{"compound": "silver copper thallium telluride AgCuTl₂Te₄", "space_group": "I-4, no. 82", "method": "DFT-HSE06", "theoretical band gap [eV]": 0.0}